We ran ωB97X-D3(BJ) on the gas-phase ligand exchange GeCl4 + In(CH3)3 → GeCl3CH3 + In(CH3)2Cl and found that its Ge–Cl bond distance (reacting bond, first reactant) is 2.11 angstrom, its Mayer's bond order for the reacting germanium-chlorine bond in the first-listed reactant is 1.12, its Hirshfeld atomic charge on germanium in reactant 1 is 0.42 e, its reacting In-C bond distance in reactant 2 is 2.15 angstrom, its Mayer bond index for the In-C bond that reacts in the second reactant is 1.03 and its q(In) (Hirshfeld, second reactant) is 0.60 e.
When the reaction H2O(g) + C2H5* → OH* + C2H6(g) (exchange with a surface group; the molecule's H atom bonds to the surface group's C atom, and the rest of the molecule stays on the surface) at a surface In atom on H-terminated InN(0001) apart from the reaction site (H on three top atoms in four, a neighbouring In bears H, 1.30 nm² cell) is calculated with r2SCAN+rVV10 (remark: not checked against measurements), the energy of adsorption before reaction, with negative values for bound states is -1.16 eV, the reaction energy from separated reactants to separated products is -0.91 eV, the E_rxn with the gaseous product still adsorbed, relative to the separated reactants is -1.23 eV and the energy cost of desorbing the gaseous product from the surface is 0.32 eV.
We ran B3LYP-D4/C-PCM on HF2⁻-mediated Si–O bond scission in aqueous Si(OH)3-OHf(OH)3 (a molecular model of hafnium silicate) (3 further explicit waters, etchant at 1 mol/L, associative path) (remark: this method missed its lab check; the metal has fewer neighbors than in many solids, so may react far more easily than its film; the metal may hold too few waters; forms with a further bridge, which can be much lower, were left out) and found that its free energy rise between the two structures that determine the ωB97M-V barrier (25 °C) is 77.3 kJ mol⁻¹.
When the (Ti(Hf) + H(i)) complex in hafnium oxide (HfO2) in Pca2_1, orthorhombic (charge -2, spin 1/2, about C1 symmetry, nucleus: O with 2 Hf at 2.02 to 2.12 Å and 1 Ti at 2.12 Å, 2.12 Å from the atom with the most spin) is calculated with HSE06 (remark: the electron may be partly the host's own), the oxygen-17 hyperfine interaction tensor eigenvalue closest to zero is -1.74 MHz, the principal component of A(¹⁷O) with the second-largest magnitude is 3.97 MHz, the ¹⁷O principal hyperfine coupling constant (largest in magnitude) is 4.71 MHz and the core spin-polarisation contribution to A_iso(¹⁷O) is 0.44 MHz.
We ran r2SCAN on r2SCAN+rVV10 geometries on a C atom (bonded to 2 H, C and Al) of intact adsorbed AlEt3 on bare cubic TaN(100), distorted (coverage 0.65 per nm²) (remark: the thin slab distorts; the surface is metastable, as it has a lower form; the hole is probably overscreened in this small cell) and found that its Bader charge of C with the core hole (hole charge included) is -1.29 e and its screening electrons gained by the adsorbate with the core hole (Bader count, which overstates charge transfer) is 0.33.
When the aqueous cleavage of the In-O bond of In(OH)2(H2O)-OIn(OH)2(H2O) (a cluster model of In2O3) by two HF (3 further explicit waters, etchant at 1 mol/L, its parts already together, a path on which the metal first binds the new group) is calculated with PBE0-D3(BJ)/SMD//B3LYP-D4 (remark: this method missed its lab check; includes the metal's uptake of water; the metal may hold too few waters; forms with a further bridge, which can be much lower, were left out), the G_rel of the product complex (25 °C, reference: infinitely separated reactants) is -70.4 kJ mol⁻¹.
We ran HSE06-D3(BJ)//r2SCAN+rVV10 on the etch step (*O)2SiF2 + COF2(g) → (*O)SiF3 + *OCOF (COF2 breaking the Si-O back bond; once the site has reacted with 1 HF) on a-SiO2 with a surface fluorine concentration of 4.1 at./nm² (at the Si that starts bonded to F at 1.56, F at 1.57, O at 1.60 and O at 1.60 Å, whose 1.60 Å bond breaks, 1.45 nm² cell) (remark: r2SCAN+rVV10 missed its lab check on barriers; one patch of a glass that a learned potential made; one site of one small amorphous model; the surface is metastable, as it has a lower form) and found that its E(TS) − E(adsorbed reactants) is 2.12 eV, its transition-state energy relative to the separated reactants is 1.78 eV, its reverse barrier is 2.29 eV and its overall energy barrier (largest rise from any state to a later one) is 2.12 eV.
When I(i) migration in Ni-Al compound Ni2Al3 in P-3m1, trigonal (at rest I takes a site of Al and pushes that atom out, in the fastest direction, along [001]) is calculated with PBEsol + harmonic transition-state theory on rescaled r2SCAN geometries and vibrations (remark: not checked against measurements; the lowest interstitial has a host atom off its site, which may take a high barrier to reach; in the undisturbed crystal it would dissolve less, bind to vacancies much more strongly and perhaps move faster; one saddle of the network is mostly a move of host atoms, with an assumed prefactor; most of the impurity would be trapped at vacancies, so a measured diffusivity would be lower; reaching this path from the most stable site may cost more), the log₁₀[D(100 °C)/(m² s⁻¹)] is -23.4, the log₁₀[D(400 °C)/(m² s⁻¹)] is -16.2, the log₁₀[D(800 °C)/(m² s⁻¹)] is -12.9, the activation energy for diffusion from the Arrhenius slope at 400 °C is 1.18 eV and the log₁₀[D₀/(m² s⁻¹)] at 400 °C is -7.4.
We ran ωB97M-V/SMD//B3LYP-D4 on the reaction of the HF2⁻ anion with Si(OH)2F–GeH3 (model compound for SiGe) that cleaves the Si–Ge linkage in water (3 further explicit waters, etchant at 1 mol/L, associative path) (remark: this method missed its lab check) and found that its G_rel of the product complex (25 °C, reference: infinitely separated reactants) is -112.7 kJ mol⁻¹.
When the gas-phase dissociation MoO2Cl2(thf)⁻ (in loosely held pieces) → MoOCl2(thf) + O⁻ (thf: tetrahydrofuran) is calculated with ωB97M-V//ωB97X-D3(BJ) (remark: not checked against measurements; a ground state's spin is unsure), the 0 K dissociation energy is 6.33 eV.
When the reaction TiCl3* → TiCl2* + Cl* (further dissociation; following TiCl4 → TiCl3* + Cl*; the grafted Ti is bonded to three Pt of the surface) on bare Pt(111) (1.07 nm² cell) is calculated with r2SCAN+rVV10 (remark: its electronic state is in doubt), the zero-point energy correction to the reaction energy is 0.00 eV.
When an isolated Ni adatom at the A-type step (square microfacet) of Ir(111) is calculated with PBEsol (remark: functionals disagree on its spin), the energy change on moving from the terrace to the foot of the step is -1.163 eV.